Simulation summary

Crystal, Space group, System, Functional, Remark, Result
Ir, Fm-3m, "B step (close-packed, with a triangular microfacet) on the (111) surface, unreconstructed, monatomic step, from vicinal (331), terrace width 5.5 Å", PBEsol, the same calculation in r2SCAN+rVV10 missed its lab check, energy to form one repeat length of step edge 686 meV; step energy per unit length 252.9 meV/Å
NiSi2, -, "A step (close-packed, with a square microfacet) on the (111) surface, fluorite structure, unreconstructed, terrace ending in a whole Si-Ni-Si layer, one layer high, from the vicinal (335) surface with terraces 12.1 Å wide, lowest-energy edge termination in PBEsol at midway chemical potentials, whose least coordinated atom is Si with 5 neighbours, stoichiometric", RPBE on rescaled PBEsol geometries, the same calculation in r2SCAN+rVV10 missed its lab check, energy to form one repeat length of step edge 572 meV; step energy per unit length 147.8 meV/Å
Mo, Im-3m, "step along [0-11] (that of faces tilted towards (100)) on the (211) surface, unreconstructed, monatomic step, from vicinal (311), terrace width 7.2 Å", PBEsol, "the same calculation in r2SCAN+rVV10 missed its lab check; depends on the convention for the terraces' area, here their perpendicular projection", energy to form one repeat length of step edge 444 meV; step energy per unit length 100.3 meV/Å
Cu, Fm-3m, "step along [011] on the (100) surface, unreconstructed, monatomic step, from vicinal (11 -1 1), terrace width 13.9 Å", r²SCAN+rVV10 on rescaled PBEsol geometries, this method missed its lab check, energy to form one repeat length of step edge 177 meV; step energy per unit length 69.9 meV/Å
CoSi2, -, "B step (close-packed, with a triangular microfacet) on the (111) surface, fluorite structure, unreconstructed, terrace ending in a whole Si-Co-Si layer, one layer high, from the vicinal (553) surface with terraces 14.1 Å wide, second lowest-energy edge termination in PBEsol at midway chemical potentials, whose least coordinated atom is Si with 4 neighbours, with 1 more Si atom per period than the crystal and its terraces would have", r²SCAN+rVV10 on rescaled PBEsol geometries, this method missed its lab check, step formation energy per period at chemical potentials midway between the elemental limits 1171 meV; step line energy at the midpoint of the chemical potential range bounded by the pure elements 312.1 meV/Å; formation energy per step period at the chemical potential of elemental cobalt 1495 meV; formation energy per step period at the chemical potential of elemental silicon 847 meV
AlNi, Pm-3m, "step along [011] on the Al-ended (100) surface, unreconstructed, one layer high, from the vicinal (3 -1 1) surface with terraces 6.1 Å wide, third lowest-energy edge termination in PBEsol at midway chemical potentials, whose least coordinated atom is Al with 4 neighbours, with 1 more Al atom per period than the crystal and its terraces would have", RPBE on rescaled PBEsol geometries, the same calculation in r2SCAN+rVV10 missed its lab check, step formation energy per period at chemical potentials midway between the elemental limits 1207 meV; step line energy at the midpoint of the chemical potential range bounded by the pure elements 292.8 meV/Å; formation energy per step period at the chemical potential of elemental nickel 1851 meV; formation energy per step period at the chemical potential of elemental aluminum 563 meV
TiN, Fm-3m, "A step (close-packed, with a square microfacet) on the N-ended (111) surface, unreconstructed single-layer step, vicinal (223) surface, terrace width 12.0 Å, second most stable edge termination in PBEsol at mid-range chemical potentials, lowest-coordinated atom Ti (CN 3), deficit of 1.3 N atoms per period relative to bulk and terraces", LDA on rescaled PBEsol geometries, the same calculation in r2SCAN+rVV10 missed its lab check; the unreconstructed terrace may be unstable against steps, step formation energy per period at chemical potentials midway between the elemental limits -925 meV; step line energy at the midpoint of the chemical potential range bounded by the pure elements -312.7 meV/Å; formation energy per step period at the chemical potential of elemental titanium -3829 meV; formation energy per step period at the chemical potential of elemental nitrogen 1980 meV
Rh, Fm-3m, "B step (close-packed, with a triangular microfacet) on the (111) surface, unreconstructed, monatomic step, from vicinal (775), terrace width 14.6 Å", PBEsol, the same calculation in r2SCAN+rVV10 missed its lab check, energy to form one repeat length of step edge 520 meV; step energy per unit length 194.8 meV/Å
Al, Fm-3m, "step along [010] on the (100) surface, unreconstructed, monatomic step, from vicinal (501), terrace width 10.0 Å", PBEsol, the same calculation in r2SCAN+rVV10 missed its lab check; not converged with the slab's thickness or the k-mesh, energy to form one repeat length of step edge 233 meV; step energy per unit length 58.1 meV/Å